First-principles data

Sc2S3-type ytterbium sesquiselenide by r2SCAN+rVV10 → DOS at E_F with SOC 0.96 per eV per atom
CaCo6Sb4 (P-6m2) by DFT (r2SCAN) → DOS at E_F with SOC 0.37 per eV per atom
intermetallic MoCr4Ir (No. 216) by DFT (r2SCAN) → DOS at E_F with SOC 0.96 per eV per atom
Nb5Sn2Ge (I4/mcm) by DFT (r2SCAN) → DOS at E_F with SOC 0.54 per eV per atom